DFT results

- amorphous InGaZnO4 of low density (4.75 g/cm³), O atom (bonded to 1 In and 2 Zn; 3.60 Å from the defect) at an O vacancy (charge 0; the missing O was bonded to 1 In, 1 Ga and 1 Zn; nearest metals In at 1.7 Å, Ga at 1.7 Å, Zn at 2.4 Å, Ga at 3.0 Å and Zn at 3.7 Å): DFT (r2SCAN) (remark: not checked against measurements; a learned potential made the glass; with the core hole its sign may differ) initial-state O 1s binding-energy shift (relative to its element's mean in the defect-free film) -0.45 eV, initial-state O 1s binding-energy shift (relative to the same atom without the defect) 0.18 eV